Task: estimate the HSE06 on r2SCAN geometries result for an O atom (bonded to 3 In and 1 Ga; 3.32 Å from the defect) at an O vacancy holding one H (charge -1; as H on metal; the missing O was bonded to 1 In and 2 Ga; nearest metals Ga at 1.7 Å, In at 2.0 Å, Ga at 3.0 Å, Ga at 3.5 Å and Ga at 3.5 Å) in a-In-Ga-O (cation ratio In:Ga = 1:1) (remark: such values missed their lab check; a learned potential made the glass; it may ionize in a larger cell; metals trap two of the electrons, and in HSE06 such forms are almost never as stable as charge +1; includes a lasting rearrangement of the glass).
Answer: ¹⁷O quadrupolar coupling constant C_Q 2.93 MHz

Task: estimate the HSE06 hybrid DFT result for C_{O}-La_{Zr} in ordered Hf₀.₅Zr₀.₅O₂ (Pc, monoclinic) (polar orthorhombic phase, Hf and Zr in alternate (001) planes, charge 0, spin 1/2, on the O site with 1 Hf and 2 Zr at a mean 2.11 Å, about C1 symmetry, nucleus: Zr with 7 O at 2.00 to 2.45 Å and 1 C at 2.18 Å, 2.18 Å from the atom with the most spin) (remark: the isotropic part is numerically unsure by about 3 MHz; the isotropic part lacks core polarization).
Answer: a_iso(⁹¹Zr) -8.59 MHz

Q: What does r2SCAN ΔSCF give for an In atom (with a share of the trapped electrons; neighbours O at 2.22, 2.26, 2.32 and 2.35 Å; nearest metal Zn at 2.97 Å; 1.72 Å from the defect) at an O vacancy (charge 0; the missing O was bonded to 3 In and 1 Zn; nearest metals In at 1.7 Å, Zn at 1.8 Å, In at 2.1 Å, In at 2.6 Å and Zn at 3.5 Å) in amorphous 2:1:2 indium-gallium-zinc oxide (remark: not checked against measurements; a learned potential made the glass)?
A: The In 3d core-level shift (CLS) from the mean In binding energy in the pristine film is -0.08 eV.

Q: What does G0W0 from r2SCAN + r2SCAN relaxation energies give for La_{Ge} in tetragonal GeO₂ (remark: less sure for a partly filled d or f shell; the host's gap may be too narrow; not converged with the cell's size; not checked against measurements)?
A: The (1−/0) defect level above the top of the valence band is 0.84 eV.

Task: estimate the RPBE result for interfacial diffusion of Ti at the Cu(111)/Ru(0001) coincidence interface (13:12 coincidence cell, rotation angle 16.1°, Ru strained by -2.7% and -2.7%) (remark: the same calculation in r2SCAN missed its lab check; an idealized interface).
Answer: migration barrier of the Ti_Cu–V_Cu complex in the [1̄01] direction 0.74 eV and migration barrier of the Ti_Cu–V_Cu complex in the [12̄1] direction 0.74 eV

Task: estimate the binary-encounter-Bethe (BEB) theory on G0W0 levels//ωB97X-D3(BJ) result for gaseous TaF5(NCMe) (name: (acetonitrile)pentafluorotantalum) (remark: not checked against measurements).
Answer: total electron impact ionisation cross-section at 200 eV 14.0 Å², total electron impact ionisation cross-section at 500 eV 9.03 Å² and total electron impact ionisation cross-section at 1000 eV 5.70 Å²

Q: What does r2SCAN-D4/SMD//B3LYP-D4 give for the Si-O bond-breaking step in wet etching of low-k SiCOH (modeled by the Si(CH₃)(OH)₂-OSiH₃ cluster) by HF in water (6 added explicit waters, c(etchant) = 1 mol/L, associative path instead of the lowest path located) (remark: this method missed its lab check)?
A: The activation free energy at 25 °C (largest rise from the reactants or any earlier minimum) is 54.6 kJ mol⁻¹.

Q: What does rev-vdW-DF2 give for an ordered monolayer of the carboxylic acid C13H10O2 (R-COOH → RCOO* + H*, R = biphenyl-4-yl, H* on a surface anion) on rutile TiO₂, clean (110) surface (surface density 3.49 molecules per nm², 2 in each cell) (remark: this kind of calculation missed its lab check; sensitive to the slab's thickness; such changes were mostly too negative)?
A: The work function change upon coating (vacuum level shift, no band bending) is -1.73 eV.

Task: estimate the HSE06-D3(BJ)//r2SCAN+rVV10 result for the reaction O-H* + Si(NMe2)4 → O-Si(NMe2)3* + HNMe2 (first ligand exchange) on hydroxylated α-Al2O3(0001), with 15.3 bridging OH per nm² (1.37 nm² cell) (remark: r2SCAN+rVV10 missed its lab check on barriers).
Answer: energy barrier relative to the adsorbed reactants 2.71 eV, transition-state energy relative to the separated reactants 1.76 eV, backward activation energy from the adsorbed product complex 2.88 eV and largest energy rise from any state to any later state along the reaction coordinate, including product desorption 2.71 eV

Q: What does optB86b-vdW give for WSSe (Se-W-S upward) sliding atop WSSe (S-W-Se upward) from AbA BcB to AbA CaC stacking (in-plane lattice strained -4% along both axes, site letters run upward, cations lowercase and anions uppercase) (remark: not checked against measurements; sensitive to the choice of valence shells)?
A: The γDW (shear, Frenkel-Kontorova) is 0.972 eV/nm, the Frenkel-Kontorova tensile soliton energy is 1.522 eV/nm and the FK-model width of a tensile domain boundary is 8.29 nm.

Task: estimate the RPBE//r2SCAN+rVV10 result for initially bare CoSi2(111), ending in a Si-Co-Si trilayer, after adsorbing 16.4 Cl per nm² (1.10 nm² cell) (remark: a rebuilt layer, which a real surface needn't reach; r2SCAN+rVV10's magnetism here may be an artefact).
Answer: WF 5.61 eV and change in surface work function compared with the surface before modification 0.56 eV

Task: estimate the PBEsol on HSE06 geometries result for Sr_{Zr}-Ta_{Zr} in monoclinic ZrO₂ (charge -2, spin 1/2, about C1 symmetry, nucleus: Ta with 7 O at 1.95 to 2.27 Å, part of the defect and with the most spin) (remark: transition-metal guests' couplings missed their lab check; much of the isotropic part may be the PAW potential's error; the PAW potential made test molecules' isotropic parts too large; the orbital term is left out, and may be large; the isotropic part lacks core polarization).
Answer: A_iso(¹⁸¹Ta) -220 MHz